TaN(10-11) surface reaction TaCl₅* → TaCl₄* + Cl* (ε phase, N-terminated slab) by RPBE//rev-vdW-DF2 (remark: it probably has a faster way to split; the top lies below the separated reactants or products) => barrier height from the adsorbed reactant to the transition state -0.07 eV, TS energy vs. gas-phase reactant -2.28 eV
the gas-phase dissociative ionization e⁻ + TaCl3(OH) → TaCl3 + OH⁺ + 2 e⁻ by CCSD(T)//ωB97X-D3(BJ) (remark: not checked against measurements; a ground state's spin is unsure) => 0 K thermochemical threshold energy 17.75 eV